r2SCAN+rVV10 gives orthorhombic CdCl₃Tl (Pnma) a Δa/a0 in percent at a ΔV/V0 of 1% of 0.49, a percent change in lattice parameter b per 1% change in volume of 0.22 and a % change in c per 1% change in cell volume of 0.29.
r2SCAN+rVV10 gives tetragonal BiF₅ (I4/m) a Δa/a0 in percent at a ΔV/V0 of 1% of 0.46 and a % change in c per 1% change in cell volume of 0.07.
r2SCAN+U predicts that monoclinic AlFeO₅P (P2₁/c) has a Δa/a0 in percent at a ΔV/V0 of 1% of 0.24, a percent change in lattice parameter b per 1% change in volume of 0.37 and a % change in c per 1% change in cell volume of 0.41.
r2SCAN+U+rVV10 gives monoclinic F₈In₂Mn₃ (C2/m) a Δa/a0 in percent at a ΔV/V0 of 1% of 0.81, a percent change in lattice parameter b per 1% change in volume of 0.10 and a % change in c per 1% change in cell volume of 0.07.
r2SCAN+rVV10 gives monoclinic BiSe₂ (C2/m) a Δa/a0 in percent at a ΔV/V0 of 1% of 0.09, a percent change in lattice parameter b per 1% change in volume of 0.22 and a % change in c per 1% change in cell volume of 0.53.
DFT (r2SCAN) gives rhombohedral AuCsF₆ (R3̄) a Δa/a0 in percent at a ΔV/V0 of 1% of 0.34 and a % change in c per 1% change in cell volume of 0.33.
DFT (r2SCAN) gives orthorhombic Li₂O₇Si₃ (Pbcm) a Δa/a0 in percent at a ΔV/V0 of 1% of 0.40, a percent change in lattice parameter b per 1% change in volume of 0.38 and a % change in c per 1% change in cell volume of 0.22.
DFT (r2SCAN) predicts that tetragonal Ge₂MgO₇Sr₂ (P4̄2₁m) has a Δa/a0 in percent at a ΔV/V0 of 1% of 0.32 and a % change in c per 1% change in cell volume of 0.36.
DFT (r2SCAN) gives alpha-CTa₂ (P3̄m1) a Δa/a0 in percent at a ΔV/V0 of 1% of 0.34 and a % change in c per 1% change in cell volume of 0.33.
DFT (r2SCAN) predicts that trigonal O₈RbS₂Sc (P3̄m1) has a Δa/a0 in percent at a ΔV/V0 of 1% of 0.09 and a % change in c per 1% change in cell volume of 0.81.
DFT (r2SCAN) predicts that orthorhombic Cs₂LiO₄V (Cmc2₁) has a Δa/a0 in percent at a ΔV/V0 of 1% of 0.21, a percent change in lattice parameter b per 1% change in volume of 0.50 and a % change in c per 1% change in cell volume of 0.29.
DFT (r2SCAN) predicts that tetragonal As₂Fe₂Sr (I4/mmm) has a Δa/a0 in percent at a ΔV/V0 of 1% of 0.27 and a % change in c per 1% change in cell volume of 0.46.